DFT results

Formula, Symmetry, System, Theory, Heat of solution of Pd [eV], Heat of solution of Pd at saturation [eV], Change of volume by one atom of Pd [Å³]
TaNbW, Fmm2, dilute Pd solute, DFT (r2SCAN), -0.27, 0.72, -3.2